Simulation summary

At the MS-PBEl level, Heusler YAg2In shows a D(E) averaged from about 0.2 eV below to about 0.2 eV above EF of 0.337 states/eV per atom and an average Fermi velocity of 7.586 10⁵ m/s.
According to r2SCAN, Cd substituting for Nb in D022 NbAl3 (space group I4/mmm) (6.25% Cd) has an a of 3.855 Å, a lattice parameter c of 8.548 Å, an avg. dopant–NN distance (12 neighbors) of 2.885 Å and a relative change in volume per atom of 0.762 %.
According to MACE-MPA-0 (machine-learned potential), Pt2Au3Ag2 (space group C2/m) (remark: without LO-TO splitting) has a highest Γ-point phonon frequency of 148 1/cm.
According to HSE06, Cs3RbCa2H8 (space group Amm2) has a directional harmonic mean hole mass ⟨1/mh*⟩⁻¹ of 1.196 m_e and a formation energy referenced to the I4/mmm phases of Cs2CaH4 and Rb2CaH4 of 2.336 meV per atom.
According to PBEsol, Cl substituting for Se in rock-salt ScSe (space group Fm-3m) (1 in 16) has a substitutional energy of 0.9 eV.
According to PBEsol+D3, a 2D sheet of InGa3Se3S (space group Pm) (1 ML) has an IP of 5.7 eV.
At the PBEsol level, HfZrTiNi (space group I4/mmm) shows a D(E) averaged from about 0.4 eV below to about 0.4 eV above EF of 1.058 states/eV per atom and a formation energy referenced to the P4/mmm phases of Hf2TiNi and Zr2TiNi of 0.794 meV per atom.
At the optB88-vdW level, TaAl7 (space group Fm-3m) shows a D(E) averaged from about 0.4 eV below to about 0.4 eV above EF of 0.602 states/eV per atom.
At the HSE06 level, a (100)-oriented Li2BaAs2 surface (space group I4/mmm) (film 6.7 angstroms in thickness) shows a theoretical lowest direct bandgap of 0.754 eV.
According to r2SCAN, CuTa2O6 (space group Imm2) (remark: doubtful) has a directional harmonic mean hole mass ⟨1/mh*⟩⁻¹ of 3.087 m_e.
According to r2SCAN+SOC, Pb replacing Bi in Y4GeBiSe2 (space group P2/m) (site fraction 1/4) has a D(E) averaged from about 0.4 eV below to about 0.4 eV above EF of 0.249 states/eV per atom.
According to PBEsol, a neutral In antisite on the Al site (site 1 of 3) in InGaAl3N5 (space group Imm2) (relative to the pure elements, supercell of 50 atoms) has an E_form of 3.2 eV.
According to r2SCAN+rVV10, CoPdAu2In (space group P3m1) has a D(E) averaged from about 0.4 eV below to about 0.4 eV above EF of 0.462 states/eV per atom and a highest spin magnetic moment among all atomic sites of 2.141 μ_B.
At the LDA level, a (110)-oriented YSO surface (space group Cmce) (film 10.2 angstroms in thickness) shows an electron affinity χ of 2.8 eV.
According to HISS, Ni2AlO4 (space group I41/amd) has a highest spin magnetic moment among all atomic sites of 1.530 μ_B.
According to MACE-MPA-0 (machine-learned potential), SrPtO3 (space group Cmcm) has a formation energy from the elements of -1.7 eV atom⁻¹.